We ran r²SCAN+rVV10 on a Si atom (in H8NSi3; bonded to 2 H and N, and to O of the surface) of reacted trisilylamine (split into H8NSi3 (on Cu and O) and H (on Cu)) on bare (111) face of Cu2O (surface coverage 0.81 nm⁻²) (remark: another termination may be more stable; the surface is metastable, as it has a lower form; other products may be lower) and found that its bond length d(Si-H) is 1.48 Å, its bond length d(Si-N) is 1.76 Å, its silicon–oxygen bond distance to the surface is 1.63 Å and its z − z(top heavy atom of the adsorbate-free surface) is 2.0 Å.